Computed values

Crystal; Symmetry; Functional; Remark; ΔHf [eV atom⁻¹]
CLi2N2; R-3m; rVV10; doubtful: it includes the strain energy of another functional's geometry; -0.8